Simulation summary

- FeMn3 (Cmcm, #63): r2SCAN Fe atomic magnetic moment μ(Fe) 2.41 μB
- USrBr6 (C2/c, #15): r2SCAN+rVV10 U atomic magnetic moment μ(U) 1.93 μB